{"compound": "rhombohedral Na₂TlAsCl₆", "space_group": "R3", "method": "r2SCAN+rVV10", "first-neighbor distance r(As–Cl) [angstrom]": 2.47, "first-neighbor distance r(Na–Cl) [angstrom]": 2.73, "first-neighbor distance r(Tl–Cl) [angstrom]": 3.06}
{"compound": "hexagonal Y₅Ru₁₉P₁₂", "space_group": "P6̄2m", "method": "r2SCAN", "volume per atom [Å³/atom]": 15}